Calculated properties

[PET-OMAD-S (machine-learned potential)] gray tin (Sn), (001) in-plane biaxial strain of -1%: energy relative to the unstrained structure = 1.306 meV/atom, ⟨σ∥⟩ (tension positive) = -0.587 GPa